formula & space group & method & result \\
\hline
HfPS & Immm & DFT (r2SCAN) & Hf 5d partial density of states at the Fermi level per eV per Hf atom 0.25; P 3p partial density of states at the Fermi level per eV per P atom 0.12; S 3p partial density of states at the Fermi level per eV per S atom 0.045 \\
MgRh4B4 & P42/nmc & DFT (r2SCAN) & Rh 4d partial density of states at the Fermi level per eV per Rh atom 0.35; B 2p partial density of states at the Fermi level per eV per B atom 0.15 \\
HfNbSi2 & No. 26 & DFT (r2SCAN) & Hf 5d partial density of states at the Fermi level per eV per Hf atom 0.50; Nb 4d partial density of states at the Fermi level per eV per Nb atom 0.79; Si 3p partial density of states at the Fermi level per eV per Si atom 0.12 \\
LaMnS3 & No. 62 & DFT (r2SCAN) & La 5d partial density of states at the Fermi level per eV per La atom 0.029; La 4f partial density of states at the Fermi level per eV per La atom 0.009; Mn 3d partial density of states at the Fermi level per eV per Mn atom 0.11; S 3p partial density of states at the Fermi level per eV per S atom 0.096 \\
Au4SnSb3 & No. 44 & DFT (r2SCAN) & Au 5d partial density of states at the Fermi level per eV per Au atom 0.10; Sn 5s partial density of states at the Fermi level per eV per Sn atom 0.087; Sn 5p partial density of states at the Fermi level per eV per Sn atom 0.41; Sb 5s partial density of states at the Fermi level per eV per Sb atom 0.040; Sb 5p partial density of states at the Fermi level per eV per Sb atom 0.52 \\
NiPtZn2 & No. 225 & DFT (r2SCAN) & Ni 3d partial density of states at the Fermi level per eV per Ni atom 0.64; Pt 5d partial density of states at the Fermi level per eV per Pt atom 0.22; Zn 3d partial density of states at the Fermi level per eV per Zn atom 0.008 \\
MoFe4Pt & F-43m & DFT (r2SCAN) & Mo 4d partial density of states at the Fermi level per eV per Mo atom 0.71; Fe 3d partial density of states at the Fermi level per eV per Fe atom 0.55; Pt 5d partial density of states at the Fermi level per eV per Pt atom 0.20 \\
SrCa2Zn4 & No. 71 & DFT (r2SCAN) & Sr 4d partial density of states at the Fermi level per eV per Sr atom 1.24; Ca 3d partial density of states at the Fermi level per eV per Ca atom 0.82; Zn 3d partial density of states at the Fermi level per eV per Zn atom 0.006 \\
Ti2RhPt & P4/mmm & DFT (r2SCAN) & Ti 3d partial density of states at the Fermi level per eV per Ti atom 1.02; Rh 4d partial density of states at the Fermi level per eV per Rh atom 0.27; Pt 5d partial density of states at the Fermi level per eV per Pt atom 0.18 \\
FeCo3Ga2 & No. 164 & DFT (r2SCAN) & Fe 3d partial density of states at the Fermi level per eV per Fe atom 0.11; Co 3d partial density of states at the Fermi level per eV per Co atom 0.32; Ga 4s partial density of states at the Fermi level per eV per Ga atom 0.017; Ga 4p partial density of states at the Fermi level per eV per Ga atom 0.15 \\
TiRh2Al8 & No. 71 & DFT (r2SCAN) & Ti 3d partial density of states at the Fermi level per eV per Ti atom 0.96; Rh 4d partial density of states at the Fermi level per eV per Rh atom 0.21; Al 3p partial density of states at the Fermi level per eV per Al atom 0.17 \\
SrAuAs2 & No. 63 & DFT (r2SCAN) & Sr 4d partial density of states at the Fermi level per eV per Sr atom 0.17; Au 5d partial density of states at the Fermi level per eV per Au atom 0.18; As 4s partial density of states at the Fermi level per eV per As atom 0.037; As 4p partial density of states at the Fermi level per eV per As atom 0.53 \\
Zr2CoGe & Pmn21 & DFT (r2SCAN) & Zr 4d partial density of states at the Fermi level per eV per Zr atom 1.07; Co 3d partial density of states at the Fermi level per eV per Co atom 0.65; Ge 4s partial density of states at the Fermi level per eV per Ge atom 0.017; Ge 4p partial density of states at the Fermi level per eV per Ge atom 0.21 \\
PbTaS2 & No. 194 & DFT (r2SCAN) & Pb 6s partial density of states at the Fermi level per eV per Pb atom 0.061; Pb 6p partial density of states at the Fermi level per eV per Pb atom 0.25; Ta 5d partial density of states at the Fermi level per eV per Ta atom 0.69; S 3p partial density of states at the Fermi level per eV per S atom 0.082 \\
Sr2AgAuP2 & No. 187 & DFT (r2SCAN) & Sr 4d partial density of states at the Fermi level per eV per Sr atom 0.003; Ag 4d partial density of states at the Fermi level per eV per Ag atom 0.004; Au 5d partial density of states at the Fermi level per eV per Au atom 0.008; P 3p partial density of states at the Fermi level per eV per P atom 0.021 \\
Y4In2O & No. 11 & DFT (r2SCAN) & Y 4d partial density of states at the Fermi level per eV per Y atom 0.37; In 5s partial density of states at the Fermi level per eV per In atom 0.010; In 5p partial density of states at the Fermi level per eV per In atom 0.30; O 2p partial density of states at the Fermi level per eV per O atom 0.027 \\
Eu2BiS4 & Pnma & DFT (r2SCAN) & Eu 5d partial density of states at the Fermi level per eV per Eu atom 0.072; Eu 4f partial density of states at the Fermi level per eV per Eu atom 3.45; Bi 6s partial density of states at the Fermi level per eV per Bi atom 0.030; Bi 6p partial density of states at the Fermi level per eV per Bi atom 0.035; S 3p partial density of states at the Fermi level per eV per S atom 0.19 \\
La3PdSn3Ge2 & P-62m & DFT (r2SCAN) & Ge 4p partial density of states at the Fermi level per eV per Ge atom 0.30 \\
SrCaMg2Au4 & R-3m & DFT (r2SCAN) & Sr 4d partial density of states at the Fermi level per eV per Sr atom 0.58; Ca 3d partial density of states at the Fermi level per eV per Ca atom 0.39; Au 5d partial density of states at the Fermi level per eV per Au atom 0.040 \\
In2VF4 & No. 55 & r2SCAN+U & In 5s partial density of states at the Fermi level per eV per In atom 0.013; In 5p partial density of states at the Fermi level per eV per In atom 0.030; V 3d partial density of states at the Fermi level per eV per V atom 0.041; F 2p partial density of states at the Fermi level per eV per F atom 0.004 \\
Hf4TaRu5 & No. 123 & DFT (r2SCAN) & Hf 5d partial density of states at the Fermi level per eV per Hf atom 0.18; Ta 5d partial density of states at the Fermi level per eV per Ta atom 0.64; Ru 4d partial density of states at the Fermi level per eV per Ru atom 0.42 \\
Sc3Pd4Cd & R-3m & DFT (r2SCAN) & Sc 3d partial density of states at the Fermi level per eV per Sc atom 0.81; Pd 4d partial density of states at the Fermi level per eV per Pd atom 0.19; Cd 4d partial density of states at the Fermi level per eV per Cd atom 0.010 \\
Rh2Pd2Pt3 & C2/m & DFT (r2SCAN) & Rh 4d partial density of states at the Fermi level per eV per Rh atom 1.63; Pd 4d partial density of states at the Fermi level per eV per Pd atom 0.93; Pt 5d partial density of states at the Fermi level per eV per Pt atom 1.12 \\
MnPt4Zn3 & No. 139 & DFT (r2SCAN) & Mn 3d partial density of states at the Fermi level per eV per Mn atom 0.18; Pt 5d partial density of states at the Fermi level per eV per Pt atom 0.15; Zn 3d partial density of states at the Fermi level per eV per Zn atom 0.007 \\